First-principles data

At the PBEsol level, trigonal CaRbSbI₆ in P312, #149 shows a Voigt–Reuss–Hill shear modulus of 3.15 GPa, an isotropic Young's modulus in the Voigt–Reuss–Hill (VRH) scheme of 8.40 GPa, a C11 of 19.03 GPa, a C12 of 11.22 GPa and a C13 of 6.83 GPa.
At the r2SCAN level, Ag6Au2In in Immm shows a crystal density of 12.01 g cm⁻³, a mean distance to the closest neighbouring atom of 2.881 Å, an a-axis lattice constant of 4.223 Å, a unit cell dimension b of 8.656 Å, a length of lattice vector c of 8.747 Å and an average distance from the Au site to its 12 nearest neighbors of 2.925 Å.
According to r2SCAN, monoclinic AgCuY₂Se₄ in Pm, #6 (+1.2% biaxial strain in the (001) plane) has an effective mass of electrons of 0.72 m0.
According to AM05, rhombohedral Ti₄C₃Bi in R3̄m, #166 has a calculated E_gap of 0.00 eV.
At the HSE06 level, trigonal VWTa₂Te₈ in P3m1, #156 (+1.6% biaxial strain in the (0001) plane, other dimensions held) shows a calculated E_gap of 0.00 eV.
According to evGW0@PBEsol, triclinic AuKS₂O₈ in P1̄, #2 has a calculated min. direct gap of 5.249 eV.
At the PBEsol level, rhombohedral Ca₂NCl in R3̄m, #166 (+1.5% shear strain between [1-100] and [11-20]) shows a calculated E_gap of 2.19 eV.
At the HSE12 level, rhombohedral Gd₄Rb₃CsS₈ in R3̄m, #166 shows a directionally averaged hole effective mass (harmonic mean) of 0.530 m0, a Voigt–Reuss–Hill shear modulus of 26.87 GPa, an isotropic Young's modulus in the Voigt–Reuss–Hill (VRH) scheme of 66.95 GPa, a C11 of 86.82 GPa, a C12 of 24.04 GPa and a C13 of 23.65 GPa.
At the SOGGA level, tetragonal AlHgZr₂ in P4/mmm, #123 shows a DOS near E_F (about ±0.2 eV) of 0.723 states/eV per atom, an average band velocity magnitude at E_F of 3.998 10⁵ m/s, a Voigt–Reuss–Hill shear modulus of 50.14 GPa, an isotropic Young's modulus in the Voigt–Reuss–Hill (VRH) scheme of 131.5 GPa, a C11 of 153.5 GPa and a C12 of 93.56 GPa.
At the MACE-MPA-0 (machine-learned potential) level, LuScTa2O8 in P2 (remark: without LO-TO splitting) shows a top zone-centre optical mode of 796 cm-1.
According to vdW-DF3-opt2, Ba2Au5BiSb2 in P-4m2 has a DOS near E_F (about ±0.2 eV) of 0.404 states/eV per atom.
According to r2SCAN, SbNO in I212121 has a bulk elastic modulus of 24 GPa.